Simulation summary

According to r2SCAN, cubic lead titanate (relaxed from Pmmm) (remark: doubtful: it includes the strain energy of another functional's geometry) has an E − E(P4mm) of 27.51 meV/atom.